α-PbO2-structured TiO2 with 3 Sb_Ti and 1 Li_Ti substitutions in 16 formula units, relaxed to zero stress, lowest-energy configuration sampled, SG C2
functional: HSE06 on r²SCAN+rVV10 geometries
remark: not checked against measurements; the α-PbO2-type cell's phonons weren't tested
theoretical bandgap: 3.9 eV

tetragonal (P42/nmc) Hf0.5Zr0.5O2 with Si on 3.12% of the cation sites and Ce on 3.12% of the cation sites, stress-free, one quasi-random Hf15Zr15SiCeO64 cell
functional: LDA
remark: not checked against measurements; the tetragonal cell is distorted, and is tetragonal only on average
theoretical bandgap (counting any defect levels): 2.3 eV

polar orthorhombic (Pca21) HfO2 with Y on 6.25% of the cation sites and compensating vacancies on 1.56% of the O sites, polar-phase (001) in-plane lattice, ε∥ = +1%, this phase in its lowest-energy epitaxial orientation, single quasirandom Hf30Y2O63 supercell
functional: r2SCAN
remark: not checked against measurements
theoretical bandgap (counting any defect levels): 3.9 eV

bilayer of GaSe-type GaInS2 (S-In-Ga-S from the bottom) on SnS2 in AbC BccB stacking, sites labeled bottom to top, uppercase for anions and lowercase for cations, strained to the same lattice parameter
functional: HSE06 on r²SCAN+rVV10 geometries
remark: not checked against measurements
theoretical bandgap: 2.1 eV